Calculated properties

- Ge3C [P-6m2, #187], (11-20)-oriented surface, film 3.6 angstroms in thickness: DFT (PBEsol) surface energy per unit area 0.3 J/m^2
- arsenious sulfide [P21/c, #14], two-dimensional structure, 2-layer stack: r2SCAN+rVV10 ionization potential 6.0 eV